First-principles data

Task: estimate the r2SCAN+rVV10 result for the reaction SiH3(NiPr2) → SiH2(NiPr2)* + H* (SiH3(NiPr2) = (diisopropylamino)silane) at a full inhibitor layer of aniline (bound by aniline → C6H6N* + ½ H2; 2.6 per nm²) on pristine Mo(110) (A = 1.54 nm² per cell).
Answer: q$_{B}$(reacting Mo, TS) from Bader charge analysis 0.19 e, q$_{B}$(reacting Si, TS) from Bader charge analysis 2.12 e and q$_{B}$(reacting H, TS) from Bader charge analysis -0.37 e

Q: What does PBE0-D3(BJ)//ωB97X-D3(BJ) give for the gas-phase dissociative ionization e⁻ + GeH2MeCl → GeH2Me + Cl⁺ + 2 e⁻ (remark: not checked against measurements)?
A: The thermochemical onset at 0 K is 17.18 eV.

Q: What does transition-state theory on HSE06-D3(BJ)//r2SCAN+rVV10 give for the reaction C3H9OSi* + H2 → C3H10OSi + H* at a full inhibitor layer of chlorotrimethylsilane (bound by SiMe3Cl + H* → SiC3H9* + HCl; 2.7 per nm²) on OH-terminated amorphous Al$_{2}$O$_{3}$ (7.2 OH nm⁻²) (1.11 nm² surface unit cell, gas-phase pressure of 10 Pa) (remark: r2SCAN+rVV10 missed its lab check on layers' densities and losses; one patch of a glass that a learned potential made; other bonds change too; the slab has a lower form)?
A: The common logarithm of the rate coefficient for the reverse process (per second) at 250 °C is 7.3, the E$_{a}$ for desorption of the gaseous product (Arrhenius, 250 °C) is 1.22 eV and the log10[k$_{des}$(product) (s⁻¹)] at 250 °C is 6.7.

Q: What does r2SCAN give for a Zn atom (bonded to 4 O; 3.26 Å from the defect) at an O vacancy (charge 0; the missing O was bonded to 2 In, 1 Ga and 1 Zn; nearest metals Ga at 1.5 Å, Zn at 1.8 Å, In at 2.0 Å, In at 2.5 Å and Zn at 3.3 Å) in a-InGaZnO$_{4}$ (cooling rate 3 K/ps) (remark: not checked against measurements; a learned potential made the glass; with the core hole its sign may differ)?
A: The initial-state Zn 1s core-level binding energy shift relative to the Zn average in the defect-free film is -0.28 eV and the initial-state ΔBE(Zn 1s) vs. the same atom without the defect is -0.09 eV.